First-principles data

- solid AlF3 (R-3c), etch reaction AlF3(s) + NMe3(g) → AlF3(NMe3)(g): rev-vdW-DF2//r2SCAN+rVV10 (remark: only r2SCAN+rVV10 has a lab check's verdict) overall ΔE per removed atom 0.93 eV
- a-Al2O3 with an areal fluorine density of 7.2×10¹⁴ cm⁻², reaction Al* + 3 F* + HNMe2(g) → Al vacancy + AlF2(NMe2)(g) + HF(g) at a top Al atom (originally bonded to 2 O and 2 F), periodic surface cell, 1.11 nm² in area: r2SCAN+rVV10 (remark: this method missed its lab check on which materials etch; one patch of a glass that a learned potential made; the surface is metastable, as it has a lower form) overall ΔE per removed atom 4.21 eV
- a-HfO2 with an areal fluorine density of 6.7×10¹⁴ cm⁻², reaction Hf* + 4 F* + 2 SiBr4(g) → Hf vacancy + HfF2Br2(g) + 2 SiFBr3(g) at a top Hf atom (originally bonded to 5 F and 1 O), periodic surface cell, 1.19 nm² in area: RPBE//r2SCAN+rVV10 (remark: r2SCAN+rVV10 missed its lab check on which materials etch; one patch of a glass that a learned potential made; the surface is metastable, as it has a lower form) overall ΔE per removed atom 1.05 eV
- HfF4(100) slab, reaction Hf* + 4 F* + 2 SiI4(g) → Hf vacancy + HfF2I2(g) + 2 SiFI3(g) at a top Hf atom (originally bonded to 6 F), periodic surface cell, 1.52 nm² in area: rev-vdW-DF2//r2SCAN+rVV10 (remark: r2SCAN+rVV10 missed its lab check on which materials etch) overall ΔE per removed atom 2.42 eV
- β-ZrF4 (-111) facet, reaction Zr* + 4 F* + CH4(g) → Zr vacancy + ZrF3(CH3)(g) + HF(g) at a top Zr atom (originally bonded to 6 F), periodic surface cell, 1.80 nm² in area: rev-vdW-DF2//r2SCAN+rVV10 (remark: r2SCAN+rVV10 missed its lab check on which materials etch) overall ΔE per removed atom 4.35 eV